According to r²SCAN+rVV10, a neutral Mn antisite on the Zn site (Mn_Zn) in triclinic MnZnSiO5 (P-1) (32-atom supercell, referenced to the pure elements) (remark: not the ground state) has a defect formation enthalpy ΔHf of -0.9 eV. At the WC level, Se substituting for Si in 2H-SiC (P63mc) (1 in 18) shows a calculated largest gap near EF of 0.778 eV and a calculated HOMO-LUMO energy gap ΔEHL of 0.116 eV. As measured, undoped SiC (2H, P63mc) has a band gap of 3.3 eV (298 K, indirect, approximate). At the HSE06 hybrid DFT level, a neutral Cd vacancy (V_Cd) (next to 2 Se and 2 Te) in orthorhombic Zn2Cd3Se4Te (Imm2) (30 atoms/cell) shows a calculated largest gap near EF of 1.472 eV and a calculated HOMO-LUMO energy gap ΔEHL of 1.472 eV. According to HISS, a neutral La antisite on the Cu site (La_Cu) (8-fold site) in hexagonal Ga6Cu4La (P-6m2) (33 atoms/cell) has a density of electronic states g(E) within roughly 0.4 eV on either side of the Fermi level of 0.247 states/eV per atom. At the r2SCAN meta-GGA level, the (010) facet of monoclinic HgCu2SiS3Se (Cm) (film 7.8 angstroms in thickness) shows a conduction band minimum below the vacuum level of 4.5 eV. According to vdW-DF3-opt1, a neutral Ag-on-In antisite in YScAgIn (F-43m) (32-atom cell, from the pure elements) (remark: doubtful: it includes the strain energy of another functional's geometry) has a defect formation enthalpy ΔHf of 0.6 eV. According to GGA-PBEsol, the (100) facet of orthorhombic Mg5Sb (Cmmm) (film 4.4 angstroms in thickness) has a calculated band gap Eg of 0.0 eV. According to r²SCAN+rVV10, the (010) facet of monoclinic BiSc3S6 (P2_1/m) (film 3.8 angstroms in thickness) has a conduction band minimum below the vacuum level of 4.0 eV. At the HSE03 level, a Co dopant on a Mg site (Co_Mg) in cubic Mg2Si (Fm-3m) (site fraction 1/16) (remark: doubtful) shows a total spin magnetic moment of the cell of 3 Bohr magnetons and a maximum site-projected spin moment of 2.303 Bohr magnetons. At the HSE06 hybrid DFT level, trigonal Al2VTi3C2 (P-3m1) shows an incompressibility of 166 GPa. At the SOGGA level, a Si dopant on a Ge site (Si_Ge) in trigonal Ga3PdCa3Ge2 (P31m) (site fraction 1/6) shows a substitution energy of 0.3 eV. At the PBEsol+DMFT level, tetragonal SnRh8 (I4/mmm) shows a largest screened d-shell local moment in the paramagnetic phase of 0.184 Bohr magnetons, a largest instantaneous d-shell moment m_inst of 1.306 Bohr magnetons and a quasiparticle mass enhancement of 1.260.